Crystal  Symmetry  System  Theory  Remark  Result
Al4Ni3Co2  Pmmm  -  PET-OMat-S (machine-learned potential)  without LO-TO splitting  top optical phonon 397 cm-1
CIN  R3m  under 2 GPa  r²SCAN+D3(BJ)-ATM+SOC  doubtful  hole mass (harmonic mean over directions) 1.203 m_e